## Mg₂HgSe₃ in Cc, Cu_Hg
the study of a defect (r2SCAN+rVV10, against HSE06's band edges, with one trapped carrier's self-interaction removed) results
defect formation energy (DFE) with EF at the center of the band gap, under defect-favoring growth conditions: 0.34 eV

## ordered InSb₀.₂₅As₀.₇₅ in P4̄3m, Oᵢ
the study of a defect (r2SCAN+rVV10, against HSE06's band edges) results
defect formation energy (DFE) with EF at the center of the band gap, under defect-favoring growth conditions: 1.89 eV
interstitial formation energy at mid-gap (elemental reference): -1.03 eV